Simulation summary

harmonic transition-state theory on rev-vdW-DF2 gives the reaction between adsorbed cyclo[C(C(CH2)(CH3))CHCHC(CH3)CHCH] and adsorbed O that yields adsorbed cyclo[C(C(CH)(CH3))CHCHC(CH3)CHCH] and OH on Ru(0001) (remark: this method missed its lab check on barriers) a log10 k_fwd (s⁻¹ per site, unit coverages) at 200 °C of -2.3, a log10 k_fwd (s⁻¹ per site, unit coverages) at 300 °C of 0.5, a log10 k_fwd (s⁻¹ per site, unit coverages) at 400 °C of 2.4 and a log10 of the backward rate constant in site⁻¹ s⁻¹ at 300 °C and unit coverages of 4.3.
rev-vdW-DF2 predicts that Si-terminated PtSi(011) bearing an OH adlayer (axes b < a < c) (1.58 nm² surface supercell) (remark: lies above a mixture of thinner and denser layers in rev-vdW-DF2) has a work function at a coverage of 2.5 per nm² of 4.77 eV and an average net Bader charge on each adsorbate at 2.5 nm^-2 of -0.79 e.
r²SCAN with semicore states gives an O atom (bonded to 2 In and 1 Ga at 1.83 to 2.20 Å) in amorphous In-Ga-Zn oxide (In:Ga:Zn = 1:2:1) (defect-free, quenched sample 3) (remark: such values missed their lab check; a learned potential made the glass) a ¹⁷O NMR quadrupolar coupling parameter C_Q of 4.25 MHz.
RPBE//rev-vdW-DF2 gives the surface reaction POF3_ads → PF2O_ads + F_ads on single-crystal Rh(211) an intrinsic activation energy of the surface step, from the adsorbed reactant of 0.45 eV and a transition-state energy relative to the gas-phase reactant of 0.50 eV.
ωB97X-D3(BJ) gives the reactant complex of the gas-phase ligand exchange Rh(CH2CHCH2)3 + AlCl3 → Rh(CH2CHCH2)2Cl + Al(CH2CHCH2)Cl2 (singlet) an Al–C separation for the bond created by the reaction of 2.13 Å and a Mayer bond order of the new Al–C bond made by the reaction of 0.64.
r²SCAN+rVV10 gives (Zn, Ti)-codoped w-AlN with Zn on 25% and Ti on 25% of cation sites (cell relaxed to zero stress, single Al24Zn12Ti12N48 SQS, lowest-energy polarization inversion path found with no imposed uniformity, 48 f.u.) a volume per cation site (TS) of 22.64 Å3, an axial ratio c/a of the saddle-point configuration of 1.583 and a calculated bandgap (at the transition state) of 1.41 eV.
r²SCAN + T-matrix and Boltzmann transport predicts that the point defect Cd(In) in ZB indium monophosphide (defect charge -1, carrier-phonon scattering not included) (remark: this method missed its lab check on dopants that give free carriers; the defect's scattering is probably a little low) has a phonon thermal conductivity at 300 K and a defect density of 1 × 10¹⁷ cm⁻³ of 64.2 W m-1 K-1, a κL at 300 K with 1 × 10¹⁸ defects/cm³ of 63.8 W m-1 K-1, a 300 K lattice thermal conductivity at a defect density of 1E19 cm-3 of 60.5 W m-1 K-1, a κ_latt(300 K) at a defect concentration of 1×10²⁰ cm⁻³ of 44.5 W m-1 K-1 and a 300 K lattice thermal conductivity at a defect density of 1E21 cm-3 of 23.2 W m-1 K-1.
HSE06 + one-dimensional multiphonon theory gives the Sc(Ga)–V(N) center in wurtzite gallium mononitride [P63mc] (spin-polarized, total moment 0 μB at charge state +3 and 1 μB at charge state +2, not the lowest-energy structure but a metastable one at charge state +2) (remark: the pair isn't bound at some charges; one vibration describes it poorly; other routes probably dominate; such values missed their lab check badly, and real capture can be far faster) an electron capture cross section by direct multiphonon emission at 300 K for the defect in charge state +3 of 1.9e-24 cm², an electron capture cross section by direct multiphonon emission at 450 K for the defect in charge state +3 of 1e-23 cm², an electron capture coefficient Cn at 300 K by direct multiphonon capture, initial charge state +3 of 5e-17 cm³/s and an Ea of the electron capture cross section around 300 K, defect initially in charge state +3 of 0.08 eV.